Simulation summary

compound	space group	case	theory	remark	Voronoi spin population of the atom [electrons]
m-HfO2	-	aluminum-aluminum pair (Al_Hf–Al_Hf), charge -1, spin 1/2, about C1 symmetry, nucleus: Hf with 7 O at 2.02 to 2.32 Å, 2.18 Å from the atom with the most spin	r2SCAN on HSE06 geometries	this charge is never the stable one	-0.005
diamond-cubic Ge	Fd-3m	interstitial C, at the measured lattice, charge +1, spin 1/2, about C2v symmetry, nucleus: C with 3 Ge at 1.86 to 1.95 Å, part of the defect and with the most spin	r2SCAN on HSE06 geometries	-	0.671
m-ZrO2	-	chlorine-tantalum pair (Cl_O–Ta_Zr), charge 0, spin 1, on the O site with 3 Zr at a mean 2.09 Å, about C1 symmetry, nucleus: Ta with 6 O at 2.10 to 2.22 Å and 1 Cl at 2.36 Å, part of the defect and with the most spin	r2SCAN on HSE06 geometries	-	1.131
4H-SiC	No. 186	scandium-carbon pair (Sc_Si–C_i), 4H polytype, charge 0, spin 1/2, on the quasi-cubic site of Si, about Cs symmetry, nucleus: Si with 4 C at 1.75 to 1.86 Å, 2.82 Å from the atom with the most spin	PBEsol on HSE06 geometries	-	0.053